Simulation summary

* Sr6N2Te3 in I4/mmm, tetragonal: r²SCAN calculated Kane energy EP of the lowest direct interband transition 0.00 eV, calculated optical absorption edge minus bandgap 0.18 eV
* ZrSb in Cmcm: r2SCAN+rVV10 crystal density 7.52 g/cc, E_compound − E_competing phases -43 meV/atom, cohesive energy 5.23 eV/atom, electronic density of states at the Fermi level N(EF) 0.64 per eV per atom
* MoAsP in Cmc2_1, orthorhombic: r2SCAN, at 300 K with vibrations mean atomic volume at T = 300 K (r²SCAN, lattice vibrations included) 15.95 Å3/atom
* RaAc2Sn2GeO10 in P4/mmm: r²SCAN conduction-band effective mass 0.27 m0
* Ra3Pb in P6_3/mmc, hexagonal: GGA-PBE ΔHf -0.20 eV/atom
* stannite Ag2ZnSnS4: r2SCAN+rVV10 average volume per atom 22.6 Å3/atom
* PrPdSi3 in I4mm, tetragonal: r²SCAN crystal density 6.08 g/cc, E_compound − E_competing phases 46 meV/atom, electronic density of states at the Fermi level N(EF) 0.28 per eV per atom
* P4O6S4 in R3c, rhombohedral, gap: G0W0: the Bethe-Salpeter equation (on r2SCAN's bands) BSE binding energy of the lowest singlet exciton 1.725 eV, splitting between the lowest singlet and the first non-dark singlet 8 meV, energy of the lowest singlet exciton relative to the lowest triplet 589.0 meV
* AgNbMoO6 in P-1: r²SCAN average volume per atom 13.7 Å3/atom
* SrPb(TeO3)2 in P1: DD-r2SCANH with spin-orbit coupling smallest vertical gap relative to the band gap Eg, both from DD-r2SCANH 0.28 eV
* Ca12Al14O33 in P1: r²SCAN total magnetic moment per atom 0.00 μB per atom
* BaHo2NiO5 in Immm, orthorhombic: derived from VASP (r2SCAN) and from harmonic phonons (PBEsol) volumetric heat capacity at 298 K (PBEsol, harmonic approximation) 2.60 MJ/(m³·K)
* MgMnBr6 in R-3, rhombohedral: r2SCAN+rVV10 maximum magnetic moment on an individual atom 3.20 μB, magnetisation μ0M 0.17 T, min(E_non-FM) − EFM 3 meV per magnetic atom
* La5InTe8 in I-4, tetragonal, temperature: 300: Boltzmann equation in PET-MAD, on a structure that the potential relaxed and DFT didn't wave-like tunneling fraction of κL at 300 K from the Boltzmann transport equation with a machine learning potential 20 %, four-phonon scattering fraction for heat-carrying phonons at 300 K (BTE, MLIP) 12 %, MFP below which phonons contribute 50% of κ_lat at 300 K (ML potential, BTE) 11.3 nm
* LiBaYO3 in Cmcm, temperature: 300: Boltzmann equation in PET-OMAD, on a structure that the potential relaxed and DFT didn't average phonon thermal conductivity at 300 K from Boltzmann transport with an ML potential 3.59 W m⁻¹ K⁻¹, largest eigenvalue of the κl tensor at 300 K (MLIP + BTE) 5.63 W m⁻¹ K⁻¹, average isotopically pure lattice thermal conductivity at 300 K (BTE, machine-learning potential) 3.62 W m⁻¹ K⁻¹, phonon ⟨Γ/ω⟩ at 300 K (MLIP, BTE) 3.3 %, wave-like tunneling fraction of κL at 300 K from the Boltzmann transport equation with a machine learning potential 9 %, four-phonon scattering fraction for heat-carrying phonons at 300 K (BTE, MLIP) 8 %
* MnRhAs in P-62m, hexagonal: r²SCAN RMS Fermi velocity vF,rms 2.45 10⁵ m/s, difference in squared plasma frequency (majority spin minus minority spin) 0.0 eV²
* Tl3PO4 in P6_3, hexagonal: G0W0 from r2SCAN (with r2SCAN's spin-orbit coupling added) calculated lowest direct G₀W₀ quasiparticle gap including SOC 4.45 eV, calculated minimum direct gap minus fundamental gap from G0W0 with spin-orbit coupling 0.20 eV
* La2GeI2 in P-3m1, trigonal: GGA-PBE calculated direct band gap 0.42 eV
* K2(BF4)F in P21/c: r2SCAN+rVV10 average volume per atom 14.2 Å3/atom
* ScMoO4 in C2/m, monoclinic: r2SCAN+rVV10 maximum magnetic moment on an individual atom 0.36 μB, magnetisation μ0M 0.00 T, min(E_non-FM) − EFM -28 meV per magnetic atom
* Mg3Ga4Se4S5 in P-3m1: r2SCAN+rVV10 total magnetic moment per atom 0.00 μB per atom
* Ti2CN in P4/mmm, tetragonal: linear response in PBEsol λe-ph 0.45
* Bi2CdS4 in Fd-3m, cubic: PBEsol, of the electrons alone, at long wavelengths refractive index n 3.193, double refraction 0.000
* TaW2 in P-3m1, trigonal: PBEsol, quasi-harmonic to first order αL (directional mean, 300 K, PBEsol) 4.8 ppm/K, DFT-PBEsol average linear TEC in the range 300–1000 K 5.1 ppm/K, average Grüneisen parameter at 300 K (PBEsol) 1.67